{"compound": "Mo2Se3Te", "space_group": "P3m1", "system": "neutral vacant selenium site (Va_Se) (site 3 of 3), 24-site supercell, all Δμ = 0 relative to the elemental phases", "method": "vdW-DF-cx", "remark": "doubtful: it includes the strain energy of another functional's geometry", "formation energy [eV]": 3.3}